First-principles data

compound & system & method & remark & ¹¹⁵In quadrupolar coupling constant C_Q [MHz] \\
\hline
reduced-density amorphous InGaZnO$_4$ (ρ = 5.24 g cm⁻³) & In atom (bonded to 6 O at 2.14 to 2.29 Å), defect-free, melt-quenched sample 6 & LAK on r2SCAN geometries & such values missed their lab check, which had only other elements; a learned potential made the glass & 98 \\